DFT results

crystal; symmetry; case; functional; shortest fluorine-zirconium distance [Å]; off-centre distance of fluorine from the closest ideal nitrogen site (vacated) [Å]
ZrN; Fm-3m; F trapped at a vacancy of N, F at a site neighboring 6 Zr; r2SCAN; 2.46; 0.00